DFT results

Crystal & Functional & Remark & log10(k_des/s⁻¹) at 200 °C & log10(k_des/s⁻¹) at 300 °C & log10(k_des/s⁻¹) at 400 °C \\
\hline
CH3I adsorbed on Al/Cu-terminated η2-CuAl(001) (axes b < c < a) & detailed balance with unit sticking on optB88-vdW//rev-vdW-DF2 & the same calculation in rev-vdW-DF2 missed its lab check on binding energies & 8.4 & 9.5 & 10.2 \\